First-principles data

When BiGaCd2O6 (space group #146) (on the lattice of Mg2GaBiO6) is calculated with PBEsol, the second-order elastic constant C33 is 258.0 GPa, the second-order elastic constant C44 is 71.12 GPa, the ν_VRH is 0.374, the longitudinal sound velocity v_l (polycrystalline) is 6.102 km/s, the polycrystalline transverse sound velocity is 2.737 km/s and the Debye temperature Θ_D from the average sound velocity is 413.2 K.

We ran PBEsol on CuCsC2 (space group #123) and found that its second-order elastic constant C33 is 287.7 GPa, its second-order elastic constant C44 is 0.77 GPa, its median ħω of optical transitions is 4.381 eV and its ν_VRH is 0.307.

We ran PBEsol on Mg2ZnBN3 (space group P63/mmc) and found that its second-order elastic constant C33 is 252.6 GPa, its second-order elastic constant C44 is 21.96 GPa, its ν_VRH is 0.348, its longitudinal sound velocity v_l (polycrystalline) is 7.191 km/s, its polycrystalline transverse sound velocity is 3.472 km/s and its Debye temperature Θ_D from the average sound velocity is 506.5 K.

When NbPtSe2Te2 (space group P-3m1) is calculated with r²SCAN+rVV10, the second-order elastic constant C33 is 29.71 GPa, the second-order elastic constant C44 is 17.61 GPa and the ν_VRH is 0.234.

When Cd3Mg2S3Te2 (space group #160) is calculated with PBEsol, the second-order elastic constant C33 is 80.43 GPa, the second-order elastic constant C44 is 12.21 GPa, the ν_VRH is 0.358, the longitudinal sound velocity v_l (polycrystalline) is 3.936 km/s, the polycrystalline transverse sound velocity is 1.851 km/s and the Debye temperature Θ_D from the average sound velocity is 205.2 K.

We ran rVV10 on Sn2VSe6 (space group #162) (remark: not the ground state; doubtful) and found that its second-order elastic constant C33 is 40.72 GPa, its second-order elastic constant C44 is 7.76 GPa and its ν_VRH is 0.326.

When Al3ScS4F4 (space group #156) is calculated with HSE06+D3, the second-order elastic constant C33 is 18.56 GPa, the second-order elastic constant C44 is 7.72 GPa and the ν_VRH is 0.293.

We ran HSE06 on Ga2Co2Ca (space group #139) and found that its second-order elastic constant C33 is 111.5 GPa, its second-order elastic constant C44 is 32.43 GPa, its ν_VRH is 0.253, its longitudinal sound velocity v_l (polycrystalline) is 4.962 km/s, its polycrystalline transverse sound velocity is 2.852 km/s and its Debye temperature Θ_D from the average sound velocity is 370.0 K.

We ran PBEsol on YNiAl4Si2 (space group R-3m) and found that its second-order elastic constant C33 is 165.0 GPa, its second-order elastic constant C44 is 61.50 GPa, its ν_VRH is 0.248, its longitudinal sound velocity v_l (polycrystalline) is 6.912 km/s, its polycrystalline transverse sound velocity is 4.003 km/s and its Debye temperature Θ_D from the average sound velocity is 506.5 K.

We ran HSE06 on BeGeN2 (space group #122) and found that its second-order elastic constant C33 is 369.9 GPa, its second-order elastic constant C44 is 210.6 GPa, its ν_VRH is 0.204, its longitudinal sound velocity v_l (polycrystalline) is 9.206 km/s, its polycrystalline transverse sound velocity is 5.611 km/s and its Debye temperature Θ_D from the average sound velocity is 883.0 K.

We ran r2SCAN on Ba6MgCu (space group I4/mmm) and found that its second-order elastic constant C33 is 19.90 GPa, its second-order elastic constant C44 is 7.05 GPa, its ν_VRH is 0.236, its longitudinal sound velocity v_l (polycrystalline) is 2.377 km/s, its polycrystalline transverse sound velocity is 1.398 km/s and its Debye temperature Θ_D from the average sound velocity is 124.8 K.

We ran PBEsol on LiBaSi (space group #194) and found that its second-order elastic constant C33 is 27.47 GPa, its second-order elastic constant C44 is 3.34 GPa, its ν_VRH is 0.397, its longitudinal sound velocity v_l (polycrystalline) is 3.280 km/s and its Debye temperature Θ_D from the average sound velocity is 151.5 K.